r2SCAN gives fcc scandium a net spin moment of 0.92 Bohr magnetons per atom.
r2SCAN+U predicts that CoMn2O12P3 [P-1] has a net spin moment of 0.17 Bohr magnetons per atom.
r2SCAN predicts that Co2Ir [P6/mmm] has a net spin moment of 1.56 Bohr magnetons per atom.
r2SCAN gives HgNpO8P2 [C2/m] a net spin moment of 0.00 Bohr magnetons per atom.